Simulation summary

tBuOH adsorbed on bare CoSi2(111), ending in a Si-Co-Si trilayer (molecularly adsorbed at 0.91 per nm²) was studied in rev-vdW-DF2, where its shortest bond from adsorbate O to surface Si equals 1.93 Å.

wurtzite AlN with Li on 8.33% of the cation sites and Ti on 16.7% of the cation sites (stress-free, one quasi-random Al36Ti8Li4N48 cell) was studied in r²SCAN+rVV10, where its effective coordination of Al atoms equals 3.9, its average first-shell bond length of Al equals 1.889 Å, its effective coordination of Ti atoms equals 3.9, its average first-shell bond length of Ti equals 1.918 Å, its effective coordination of Li atoms equals 3.9 and its average first-shell bond length of Li equals 2.034 Å.

Within HSE, near-interface oxygen vacancy in a-SiO2/a-InGaZnO4 (layer: amorphous InGaZnO4, distance from interface 1: 3.3 Å, bonded atoms: 1 Ga + 1 In + 2 Zn) (remark: one site in one model; one charge is only metastable; the glass itself may hold the carrier; includes a wider rearrangement of the stack; not converged with the cell's size; a lower structure may be missing; this method missed its lab check) is found to have a vertical transition level relative to the a-InGaZnO4 valence band maximum, q = +1 → +2 of 2.18 eV, a reorganization energy in the final charge state, q = +1 → +2 of 0.91 eV and a ΔQ (+2/+1) of 4.5 amu^½ Å.

Within a collision-limit estimate on PBE0-D3(BJ), the gas-phase reaction LaCp2Ph → LaCp2 + Ph (remark: not checked against measurements) is found to have a log10 of an upper bound on the high-pressure rate constant in s⁻¹ at 200 °C of -16.2, a log10 of an upper bound on the high-pressure rate constant in s⁻¹ at 300 °C of -10.1 and a log10 of an upper bound on the high-pressure rate constant in s⁻¹ at 400 °C of -5.9.

Within r²SCAN ΔSCF on r²SCAN+rVV10 geometries, a C atom (bonded to 3 H and Si; one of 3 alike) of intact adsorbed SiMe3Cl on clean m-HfO2(-111) (surface coverage 0.76 nm⁻²) (remark: its lab check passed, but had no case like this; at best metastable, as a reacted form is lower) is found to have a binding energy E_b of the carbon 1s level with respect to the vacuum level of the surface without adsorbates (calibrated to one measured line) of 290.23 eV.

An O atom (bonded to 2 In at 2.08 to 2.14 Å and 2 Hf at 2.21 to 2.33 Å; 1.0 Å into the amorphous HfO2 from the interface) in a stack of a-HfO2/a-In2O3 stack was studied in PBEsol ΔSCF on HSE06 geometries (remark: atoms' shifts narrowly missed their lab check; one small model of the interface; includes this model's interface dipole), where its O 1s CLS vs. mean BE inside a-In2O3 equals 0.37 eV, its O 1s BE shift due to initial-state effects, relative to the average BE inside the a-In2O3 layer equals 0.20 eV and its final-state (relaxation) component of the O 1s chemical shift referenced to the mean peak position inside the amorphous In2O3 equals 0.17 eV.

Within r²SCAN+rVV10, W(100) with a single W adatom (remark: this method missed its lab check on barriers; probably depends on the cell's size; the slab's magnetism may be an artefact) is found to have an E_a for hopping along the fast-diffusion direction of 1.938 eV and an exchange diffusion barrier with a surface atom of 2.207 eV.

Within r²SCAN on HSE06 geometries, a vacancy of O in α-Al2O3 (R-3c) (charge +1, spin 1/2, about C2 symmetry, nucleus: O with 4 Al at 1.84 to 1.99 Å, 1.84 Å from the atom with the most spin, mean of 2 alike) (remark: in a test radical the isotropic part was over 25% off the all-electron value) is found to have an isotropic ¹⁷O hyperfine constant A_iso of -10.3 MHz and a ¹⁷O dipolar hyperfine coupling T (A∥ = a_iso + 2T) of -2.44 MHz.

the elementary step TiBr4* + AlH3* → AlH3Br* + TiBr3* on the Al-terminated (110) surface of γ-TiAl was studied in harmonic transition-state theory on RPBE//rev-vdW-DF2 (remark: a lower path, on which other bonds change too, may exist), where its log₁₀(k_1/s⁻¹), forward step, per site with θ = 1 for each adsorbed reactant, T = 200 °C equals 3.1, its log₁₀(k_1/s⁻¹), forward step, per site with θ = 1 for each adsorbed reactant, T = 300 °C equals 4.8 and its log₁₀(k_1/s⁻¹), forward step, per site with θ = 1 for each adsorbed reactant, T = 400 °C equals 6.1.

the first intermediate in the aqueous cleavage of the Si-Sn bond of SiF3-SnH3 (a cluster model of SiGeSn) by F⁻ (3 further explicit waters, etchant at 1 mol/L, associative path; at this point: adduct) was studied in ωB97M-V/SMD//B3LYP-D4, where its Wiberg bond index of the Si–Sn bond to the leaving group equals 0.87, its charge of the central Si in Knizia's intrinsic atomic orbital scheme equals 1.65 e and its leaving Sn atom charge (IAO) equals 0.37 e.

Within PBE0-D3(BJ)/SMD//B3LYP-D4, the cleavage of the Si–N bond of the silicon nitride cluster model Si(OH)3-NHSiF3 by H3PO4 in aqueous solution (3 extra explicit H2O, [etchant] = 1 M, associative pathway) (remark: this method missed its lab check) is found to have a Gibbs free energy change for forming the third intermediate (adduct) from the isolated reactants at 25 °C of 58.0 kJ mol⁻¹, a Gibbs energy of the fourth transition state relative to the separated reactants (Si-N breaks and 2 H transfers, 25 °C) of 59.3 kJ/mol and a product-complex free energy at 25 °C, referenced to the free reactants of -14.9 kJ mol⁻¹.

Within r²SCAN + transition-state theory, missing oxygen atom in amorphous Ga-Zn oxide with an Ga-to-Zn atomic ratio of 5:1 (averaged over sites) (remark: a learned potential made the glass; not checked against measurements) is found to have an order of magnitude (log10) of the per-second rate of the vacancy's lowest-barrier move at 100 °C, charge state +2 of 3.3, an order of magnitude (log10) of the per-second rate of the vacancy's lowest-barrier move at 250 °C, charge state +2 of 6.1 and an order of magnitude (log10) of the per-second rate of the vacancy's lowest-barrier move at 400 °C, charge state +2 of 7.7.

[Ru(C6H5N3)(H2O)5]²⁺(aq) (octahedral, singlet, ligand bound by 1 ring N, protonated at ring N; ligand, in any protonation state: benzotriazole) was studied in ωB97M-V/SMD//B3LYP-D4 with 12 explicit outer waters, where its total outer-water charge (IAO) equals 0.51 e.

the gas-phase dissociative ionization e⁻ + TiCp2 → TiCp⁺ + Cp + 2 e⁻ was studied in B2GP-PLYP-D3(BJ)//ωB97X-D3(BJ) (remark: not checked against measurements), where its thermochemical threshold at 0 K equals 10.42 eV.

a Pbcn Hf0.5Zr0.5O2 (111) slab in vacuum (3 cation layers) (orientation given in the axes of a 4.9 × 5.7 × 5.2 Å cell, Hf planes alternating with Zr planes, both faces clean) was studied in HSE06 on r²SCAN+rVV10 geometries (remark: not checked against measurements; it may have no barrier to the lower form; only metastable; the k-mesh can miss a band edge), where its bulk-referenced EA on the higher-vacuum-level side of the slab equals 2.23 eV and its electron affinity E_vac − E_C (bulk E_C, lower of the two faces' vacuum levels) equals 2.13 eV.

Within GGA-PBEsol, silver in an interstitial position (Ag_{i}) in cubic In2O3 (in the lowest-lying minimum on its diffusion path) (remark: not checked against measurements) is found to have a trace of the relaxation volume tensor for q = +1, E_F at the VBM of 15.0 Å3 and a V_rel (q = +1, E_F = CBM) of 20.3 Å3.

The reaction B-O + NH3 → B-NH2 + H-O of one molecule with one B-O bond in borosilicate glass with an atomic ratio B:Si = 4:15 (modeled as Si30B8O72) (for cleavage of one typical 1.36 Å bond between the B under attack (bound to 3 O) and the departing O (bound to 1 B and 1 Si, bond angle 143°)) was studied in PBE0-D3(BJ) on r²SCAN+rVV10 geometries (remark: barely checked against measurements; the glass is a bond-switching model; probably about 0.2 eV too low, to judge by coupled cluster on molecules), where its ΔE‡ (relative to the separated gas molecule and glass) equals 0.78 eV and its energy barrier relative to the most stable pre-reaction complex at the bond equals 1.60 eV.

F on O's site in InGaZnO4 (P2/m) (Ga and Zn ordered in rows, charge +1, Cs symmetry, atom: the defect's F, with 1 Zn and 3 In as neighbours) was studied in RPBE at r²SCAN's lattice, where its ω_E (stiffest axis, all other atoms clamped) equals 355 1/cm.

Within RPBE, palladium at the Σ3 (111)[1-10] symmetric tilt grain boundary in fcc copper (solute concentration at the boundary of 1 atom/0.66 nm²) (remark: the same calculation in r2SCAN missed its lab check) is found to have a ΔE_seg for the most stable segregation site, bulk Cu substitutional reference (negative = attractive) of 0.01 eV.

Within r²SCAN, interstitial C at the coincidence interface of Pnma NiSi(010) with Ta-terminated WC-type TaN(0001) (area per solute 1.42 nm², supercell with 5:19 surface cells, rotation angle 7.4°, in-plane strains in TaN of 3.5% and -3%) (remark: this method missed its lab check; an idealized interface, with no sites tried inside the TaN; the host has moments that may be an artifact; the conductor would break within itself first) is found to have a Rice-Wang change in work of separation per solute atom, solute on the NiSi fracture surface (negative if embrittling) of 0.04 eV and a solute-induced change in the work of separation per unit area, with the solute left on the NiSi fracture surface of 0.00 J m⁻².

A nitrogen substitutional on oxygen (NO) in Y3Al5O12 garnet was studied in DD-RSH-CAM (remark: a further charge may be stable; this method missed its lab check), where its minimum stable charge state equals -1 e.

The oxygen–oxygen complex (O_{i}–O_{i}) in beta-Si3N4 (charge -1, C1 symmetry, local vibrational mode: the only one, mainly a stretch of N-N) was studied in PBEsol at r²SCAN's lattice, where its harmonic wavenumber equals 1247 1/cm.

Within one-shot HSE06 on r²SCAN+rVV10 orbitals and geometries, an m-ZrO2 (011) slab in vacuum (P21/c, 10 cation layers) (unpassivated) (remark: this method missed its lab check; the k-mesh can miss a band edge) is found to have a mean bulk-based ionization potential (IP) of the top and bottom surfaces of 7.01 eV.

A magnesium substitutional on aluminum (MgAl) in TiAl3 (I4/mmm, No. 139) (most favorable crystallographically distinct site, rich conditions limited only by the pure elements or spontaneous vacancies, no other intermetallics or compounds included) was studied in RPBE on r²SCAN geometries (remark: not checked against measurements), where its E_sol(Mg), Ti-rich, μ_Mg = E_bulk(Mg) equals 0.44 eV and its E_sol(Mg), Al-rich, μ_Mg = E_bulk(Mg) equals 0.96 eV.

The reaction Al* + 3 F* + CH4(g) → Al vacancy + AlF2(CH3)(g) + HF(g) at a top Al atom (originally bonded to 5 F) on α-phase AlF3(11-20) (1.39 nm² surface cell) was studied in ωB97M-V//r²SCAN+rVV10 (remark: r2SCAN+rVV10 missed its lab check on which materials etch), where its overall energy of reaction per atom etched equals 5.75 eV.

wurtzite Al0.67Sc0.33N alloyed with Y at 8.33% of the cation sites ((0001) film, biaxial strain ε = -2%, one Al28Sc16Y4N48 quasirandom cell, no domain walls) was studied in r²SCAN (remark: the same calculation in r2SCAN+rVV10 missed its lab check), where its effective piezoelectric coefficient d33,f of a clamped film along the film normal equals 8.02 pm/V.

Within BEEF-vdW on rescaled rev-vdW-DF2 geometries, Cl in place of one N atom 4.3 Å below the TiN(100) surface (remark: the same calculation in rev-vdW-DF2 missed its lab check on pure metals) is found to have a substitution energy (Cl taken from gaseous HCl minus ½ H2, N returned to gaseous NH3 minus 3/2 H2) of 4.36 eV.

A surface Ru atom (bonded to 9 Ru, and to O of the adsorbate; level with the adsorbate-free surface's top heavy atom) beside reacted AlMe2(OiPr) (split into C4H10AlO (on Ru) and CH3 (on Ru)) on bare (0001)-oriented ruthenium surface (surface coverage 0.99 nm⁻²) was studied in RPBE ΔSCF on r²SCAN+rVV10 geometries (remark: its lab check passed, but had no case like this; other products may be lower), where its Fermi-referenced Ru 3d5/2 XPS binding energy calibrated to a single measured peak equals 279.93 eV and its Ru 3d5/2 core-level shift with respect to the substrate line equals -0.07 eV.

C on O's site next to a vacancy of O in β-Ga2O3 (C2/m) (charge -2, on the O site with 3 Ga at 1.84 to 1.94 Å and the O site with 4 Ga at 1.87 to 2.07 Å, atom: O with 4 Ga at 1.82 to 2.27 Å, 2.8 Å from the defect) was studied in PBEsol ΔSCF on r²SCAN geometries (remark: such values missed their lab check), where its oxygen 1s core-electron binding energy minus its value at the same site in the defect-free lattice equals -1.31 eV and its O 1s core-level binding energy shift relative to the average over O sites in the perfect crystal equals -1.20 eV.

MgAl2 (I41/amd, No. 141) (r2SCAN-relaxed structure) was studied in GGA-PBEsol, where its G/A (ballistic) across (001) equals 0.945 ×10¹⁵ S/m², its G/A (ballistic) across (100) equals 1.03 ×10¹⁵ S/m², its G/A (ballistic) across (110) equals 1.06 ×10¹⁵ S/m², its G/A (ballistic) across (101) equals 1.02 ×10¹⁵ S/m² and its G/A (ballistic) across (111) equals 1.06 ×10¹⁵ S/m².

Within ωB97M-V/C-PCM//B3LYP-D4, H3PO4-induced splitting of VO(OH)2-OVO(OH)2 (V2O5 model cluster) at its V–O bond under aqueous conditions (with 3 extra explicit water molecules and 1 M etchant, route where the new group first attaches to the metal) (remark: this method missed its lab check; includes the metal's uptake of water; the metal may hold too few waters; forms with a further bridge, which can be much lower, were left out) is found to have a Gibbs free energy of the reactant complex relative to the separated reactants at 25 °C of 47.0 kJ mol⁻¹, a G_rel of the 1st TS (forming V–O bond, 25 °C, zero at separated reactants) of 45.6 kJ mol⁻¹, a Gibbs energy change at 25 °C from the separated reactants to the first intermediate (bond uncleaved, metal bearing a new group other than water) of 9.9 kJ mol⁻¹, a ΔG of the second intermediate vs. separated reactants (bond intact, new ligand other than H2O on the metal, 25 °C) of 53.1 kJ mol⁻¹, a ΔG‡ for V-O bond cleavage via TS3 measured from the separated reactants at 25 °C of 52.5 kJ mol⁻¹ and a product-complex free energy at 25 °C, referenced to the free reactants of 48.2 kJ mol⁻¹.

Within r²SCAN, a rhodium substitutional (RhSi) in diamond cubic Si (most stable geometry for each charge state) is found to have a triply degenerate eigenvalue of the elastic dipole tensor (q = +1, E_F = E_v, > 0 for dilatation of the crystal) of -1.9 eV.